{"compound": "Mo-site-doped 2H-MoSe2 (P63/mmc) with an atomic ratio Re/(Mo + Re) of 4.17% (6.7×10²⁰ cm⁻³)", "system": "layered bulk, periodic dopants (q = 0), undoped r2SCAN+rVV10 cell, w/o SOC", "method": "TASK on r2SCAN+rVV10 geometries", "remark": "the same calculation in HSE06 missed its lab check; the sampled k-points may miss some valleys", "electron optical mass [m₀]": 0.740, "unscreened plasma energy ħω_p [eV]": 1.12}
{"compound": "HfSiO4", "space_group": "I41/amd", "system": "Sn on Hf's site, charge +1, spin 1/2, about C1 symmetry, nucleus: Sn with 7 O at 2.04 to 2.22 Å, part of the defect, 2.81 Å from the atom with the most spin", "method": "HSE06", "remark": "the isotropic part lacks core polarization", "smallest-magnitude principal value of the ¹¹⁹Sn hyperfine tensor [MHz]": 38.1, "¹¹⁹Sn hyperfine A-tensor eigenvalue with the second-largest absolute value [MHz]": 39.9, "principal ¹¹⁹Sn hyperfine coupling constant of largest magnitude [MHz]": 47.5}
{"compound": "Nb4N3", "space_group": "I4/mmm", "system": "Cl bound to the Nb vacancy, most stable of the nonequivalent Nb vacancy sites, Cl with 5 Nb and 8 N neighbors", "method": "r2SCAN", "QTAIM atomic charge q(Cl) [e]": -0.75, "V_Bader(Cl) [Å3]": 16.9}
{"compound": "antimony solute at the Σ3[1-10](111) symmetrical tilt grain boundary in body-centered cubic molybdenum", "system": "A = 0.69 nm² per solute", "method": "r2SCAN", "remark": "not checked against measurements", "surface binding energy of the solute relative to a substitutional site in bulk Mo, negative for binding, at the most stable site on either fracture surface [eV]": -3.23}
{"compound": "hydroxylated β-Ga2O3(010) surface (5.8 terminal OH nm⁻², 5.8 bridging OH nm⁻²)", "system": "reaction O-GaEt2* + O3 → O-GaEt(CH2CH2-OOOH)* (oxidant's insertion; following O-H* + GaEt3 → O-GaEt2* + C2H6; the grafted Ga is bonded to one O and one OH of the surface), slab model with a 1.37 nm² lateral cell", "method": "ωB97M-V//r2SCAN+rVV10", "remark": "not checked against measurements", "E(product) − E(separated reactants) [eV]": -2.44, "reaction energy at the most stable site found, from separated reactants to product [eV]": -3.03}
{"compound": "substitutional defect Pt_S in an unsupported 1T-HfS2 sheet one monolayer thick", "method": "r2SCAN+rVV10", "remark": "not checked against measurements", "E_form (neutral) w.r.t. fcc Pt and α-S [eV]": 2.54}
{"compound": "monoclinic zirconium(IV) oxide", "system": "vanadium replacing Zr, μ_tot(q = +2) = 1 μB, μ_tot(q = +1) = 0 μB", "method": "HISS", "remark": "the same atoms are lower as another defect; such values missed their lab check", "vertical photoluminescence energy for electron capture at charge +2 [eV]": 3.81}
{"compound": "perovskite-phase CaTiO3 with Pb occupying 2 of the Ca sites in 8 formula units", "system": "one stress-free SQS supercell, P42mc symmetry, apc ≤ bpc ≤ cpc", "method": "PBEsol on r2SCAN+rVV10 geometries", "remark": "not checked against measurements", "site-averaged aa component of the Pb Born effective charge tensor [e]": 3.42, "average Z*bb(Pb) [e]": 3.42, "mean Born effective charge Z*cc of Pb [e]": 3.76, "site-averaged aa component of the Ca Born effective charge tensor [e]": 2.58, "average Z*bb(Ca) [e]": 2.58, "mean Born effective charge Z*cc of Ca [e]": 2.57}